DFT results

optB86b-vdW on r2SCAN geometries gives a Mg-for-Zr substitution (Mg_{Zr}) in ZrN (zirconium(III) nitride) in Fm-3m, #225 (rich limits set by the pure elements or spontaneous vacancies, ignoring other compounds) (remark: not checked against measurements) a defect formation energy of dissolved Mg, Zr-rich chemical potentials, bulk Mg reference of 1.01 eV and a defect formation energy of dissolved Mg, N-rich chemical potentials, bulk Mg reference of -1.81 eV. r2SCAN meta-GGA gives Be on Al's site in Al3Sc in Pm-3m (remark: not checked against measurements) a dissolution energy of Be with elemental bulk Be and Al as reference states of 0.72 eV.